Computed values

Nb3GaC2 (space group P63/mmc), constrained to the W3GaC2 lattice
functional: DFT-r2SCAN
density of states N(E) averaged over approximately E_F ± 0.4 eV: 0.263 states/eV per atom

LuSe5 (space group Cmcm), -1.5% biaxial strain in the (010) plane
functional: TM
density of states N(E) averaged over approximately E_F ± 0.4 eV: 0.422 states/eV per atom

Ru2In3Pb (space group Pmmm)
functional: r2SCAN+SOC
density of states N(E) averaged over approximately E_F ± 0.4 eV: 0.541 states/eV per atom
energy relative to the ordered Fmmm structure: 3.151 meV/atom

Ni2CuAuSe8 (space group C2/m)
functional: DFT (LDA)
density of states N(E) averaged over approximately E_F ± 0.4 eV: 0.482 states/eV per atom

Ca4Au4AsPBi2 (space group P3m1), constrained to the Sr4Au4AsPBi2 lattice
functional: DFT-r2SCAN
density of states N(E) averaged over approximately E_F ± 0.4 eV: 0.230 states/eV per atom

PbTa6C3Ge4 (space group R3m)
functional: vdW-DF2
density of states N(E) averaged over approximately E_F ± 0.4 eV: 0.716 states/eV per atom

W2Pt2S6TeSe (space group Cm)
functional: DFT-HSE06
density of states N(E) averaged over approximately E_F ± 0.4 eV: 0.227 states/eV per atom

Zr8C4S (space group P-4m2)
functional: DFT-r2SCAN
density of states N(E) averaged over approximately E_F ± 0.4 eV: 0.437 states/eV per atom

Pd2Si3 (space group P-4c2)
functional: DFT-PBEsol
density of states N(E) averaged over approximately E_F ± 0.4 eV: 0.394 states/eV per atom

InBi2S4 (space group Pbam)
functional: OFR2
density of states N(E) averaged over approximately E_F ± 0.4 eV: 0.394 states/eV per atom

CrRh2S4 (space group Fd-3m)
functional: DFT-PBEsol
density of states N(E) averaged over approximately E_F ± 0.4 eV: 0.616 states/eV per atom
highest spin moment of any atom: 2.582 μB

Ta5C6 (space group Cmmm)
functional: DFT-r2SCAN
remark: doubtful: the cells may differ in a second way, such as a distortion that only some of them made, so their differences needn't come from the stated change
density of states N(E) averaged over approximately E_F ± 0.4 eV: 0.167 states/eV per atom

Ti2NbCo4Ge4 (space group Immm)
functional: DFT-PBEsol
density of states N(E) averaged over approximately E_F ± 0.4 eV: 0.751 states/eV per atom

Ba3Mn2FeO9 (space group P3m1)
functional: BEEF-vdW
density of states N(E) averaged over approximately E_F ± 0.4 eV: 0.454 states/eV per atom
spin polarization ratio near the Fermi energy: 28.63 %
highest spin moment of any atom: 3.217 μB

Ta2WMoSe8 (space group P-6m2), -1.6% uniaxial strain along [11-20]
functional: SOGGA
density of states N(E) averaged over approximately E_F ± 0.4 eV: 0.366 states/eV per atom

T′-La438, at 6 gigapascals
functional: DFT-PBEsol
density of states N(E) averaged over approximately E_F ± 0.4 eV: 0.299 states/eV per atom

TaNb3N4 (space group C2/m)
functional: SCAN
density of states N(E) averaged over approximately E_F ± 0.4 eV: 0.194 states/eV per atom

Ag3Rh3Ir6Al4 (space group Cm), at 4 gigapascals
functional: DFT-HSE06
density of states N(E) averaged over approximately E_F ± 0.4 eV: 0.571 states/eV per atom

MgY2Ag (space group P21/m)
functional: DFT-r2SCAN
density of states N(E) averaged over approximately E_F ± 0.4 eV: 0.851 states/eV per atom
energy relative to the ordered P4mm structure: 0.195 meV/atom

Ti3NbN2 (space group Imma)
functional: DFT-r2SCAN
density of states N(E) averaged over approximately E_F ± 0.4 eV: 0.493 states/eV per atom

Hf2MoCo6Al3 (space group P4/mmm)
functional: DFT-r2SCAN
density of states N(E) averaged over approximately E_F ± 0.4 eV: 0.333 states/eV per atom
spin polarization ratio near the Fermi energy: 58.16 %
highest spin moment of any atom: 1.400 μB

Zr5Co2SiGe3 (space group P3m1)
functional: v2-sregTM
density of states N(E) averaged over approximately E_F ± 0.4 eV: 0.641 states/eV per atom
spin polarization ratio near the Fermi energy: -9.11 %
highest spin moment of any atom: 1.285 μB

Cr5B3 (space group I4/mcm), +1.5% equibiaxial strain in (001), other strain components zero
functional: DFT-r2SCAN
density of states N(E) averaged over approximately E_F ± 0.4 eV: 0.777 states/eV per atom
elastic strain energy: 9.291 meV/atom
avg. in-plane stress (+ = tension): 10.57 GPa

CoPtSe4 (space group C2/m)
functional: HSEsol
density of states N(E) averaged over approximately E_F ± 0.4 eV: 0.242 states/eV per atom